Calculations on the (010) surface of monoclinic Zn3SSe2 (Cc, #9) (11.8 Å thin film) with hybrid DFT (HSE06) yield a computed min. direct gap of 2.903 eV.

With r2SCAN+D4+SOC, we obtain for a neutral missing Ba atom (16-fold site) in hexagonal Ba5Al5Si (P-6m2, #187) (pure-element reservoirs, 44-atom supercell) (remark: doubtful) a ΔE_f of 1.57 eV.